Calculated properties

Q: What does r2SCAN meta-GGA give for Ba3AgAl (P21/m)?
A: The number of electrons in occupied 5p states per Ba atom is 6.0, the centroid of the occupied Ba 5p PDOS (EF = 0) is -14.44 eV, the number of electrons in occupied 4d states per Ag atom is 9.9, the centroid of the occupied Ag 4d PDOS (EF = 0) is -4.77 eV, the number of electrons in occupied 3p states per Al atom is 2.9 and the centroid of the occupied Al 3p PDOS (EF = 0) is -1.46 eV.